HSE06 on r²SCAN geometries run on amorphous oxide of In and Ga in the atomic ratio 3:1, metal atom (of those within 4 Å) whose 1s level changes most at an O vacancy (charge +2) (remark: such values missed their lab check; a learned potential made the glass; some sites aren't minima in HSE06; some sites include a lasting rearrangement of the glass) finished: size of the quadrupole coupling C_Q of ⁷¹Ga (mean over 8 sites where that is Ga) = 20.7 MHz, size of the quadrupole coupling C_Q of ⁷¹Ga (lowest of 8 sites where that is Ga) = 10.8 MHz, size of the quadrupole coupling C_Q of ⁷¹Ga (highest of 8 sites where that is Ga) = 31.6 MHz, scatter (1σ) of the size of the quadrupole coupling C_Q of ⁷¹Ga (over 8 sites where that is Ga) = 7.3 MHz, size of the quadrupole coupling C_Q of ⁷¹Ga (mean over the 5 sites where it's bonded to 4 O) = 23.1 MHz, size of the quadrupole coupling C_Q of ⁷¹Ga (mean over the 3 sites where it's bonded to 5 O) = 16.6 MHz
r2SCAN meta-GGA run on amorphous oxide with a metal composition of In:Ga:Zn = 5:1:3, metal with a share of the trapped electrons at an O vacancy (charge 0) (remark: such values missed their lab check; a learned potential made the glass) finished: size of the quadrupole coupling C_Q of ⁷¹Ga (mean over 5 sites where that is Ga) = 17.4 MHz, size of the quadrupole coupling C_Q of ⁷¹Ga (lowest of 5 sites where that is Ga) = 12.3 MHz, size of the quadrupole coupling C_Q of ⁷¹Ga (highest of 5 sites where that is Ga) = 26.4 MHz, scatter (1σ) of the size of the quadrupole coupling C_Q of ⁷¹Ga (over 5 sites where that is Ga) = 5.5 MHz